DFT results

K3Cu2HgF9 (C2) by r2SCAN+U -> volume per atom 15 Å³/atom
Tl2PbCuF6 (P-1) by r2SCAN -> volume per atom 17 Å³/atom
K3Pa4O12 (Im-3m) by r2SCAN -> volume per atom 17 Å³/atom
SrPt2SnGe (P4/nmm) by r2SCAN -> volume per atom 21 Å³/atom
Ca2MnAl2Si3O13 (P2_1/m) by r2SCAN+U -> volume per atom 11 Å³/atom
Mg2Ag3In (P-3m1) by r2SCAN -> volume per atom 18 Å³/atom
Ra2YPuO6 (Fm-3m) by r2SCAN+U -> volume per atom 17 Å³/atom
LaRuZn3 (P2_1/m) by r2SCAN -> volume per atom 18 Å³/atom